First-principles data

compound  space group  system  method  remark  result
Na2ThF6  P-31m  neutral sodium self-interstitial, 27-atom host supercell  LDA  doubtful  net μ$_{spin}$ per cell 0.001 Bohr magnetons; maximum site-projected spin moment 0.000 Bohr magnetons
NiBi$_2$F$_8$  -  Sn atom occupying a Bi lattice site in a sheet, substituted fraction x = 1/6  LDA+U  not the ground state  net μ$_{spin}$ per cell 7 Bohr magnetons; maximum site-projected spin moment 1.794 Bohr magnetons
CsLaPbF$_6$  P3  neutral missing F atom (8-fold site), periodic cell with 27 atoms  r2SCAN+rVV10  -  net μ$_{spin}$ per cell 1 Bohr magnetons; maximum site-projected spin moment 0.117 Bohr magnetons
FeAlF$_6$  P$\bar{3}$1c  neutral Al on the Fe site, periodic cell with 48 atoms  r²SCAN  -  net μ$_{spin}$ per cell 25 Bohr magnetons; maximum site-projected spin moment 4.207 Bohr magnetons
β-MgMoO$_4$  -  Zr atom occupying a Mo lattice site (site 1 of 2), substituted fraction x = 1/4  GGA-PBEsol  -  net μ$_{spin}$ per cell 2 Bohr magnetons; maximum site-projected spin moment 0.552 Bohr magnetons
ICl  Cmcm  Te atom occupying an I lattice site, substituted fraction x = 1/16  rVV10  -  net μ$_{spin}$ per cell 1 Bohr magnetons; maximum site-projected spin moment 0.427 Bohr magnetons
K$_3$TeH  Pm$\bar{3}$m  Bi atom occupying a Te lattice site, substituted fraction x = 1/8  GGA-PBEsol  -  net μ$_{spin}$ per cell 1 Bohr magnetons
Ba$_3$Ti$_2$MnO$_9$  P$\bar{3}$m1  neutral Li at an interstitial site, periodic cell with 45 atoms  vdW-DF2  -  net μ$_{spin}$ per cell 9.979 Bohr magnetons; maximum site-projected spin moment 3.409 Bohr magnetons